When W3MoS4Se4 (space group Cm) is calculated with PBE+D3(BJ) (remark: doubtful), the electron effective mass m* is 0.55 m0.